Computed values

Q: What does r²SCAN+rVV10 give for CsMo3Te3 (No. 176)?
A: The volume is 29.2 Å³/atom.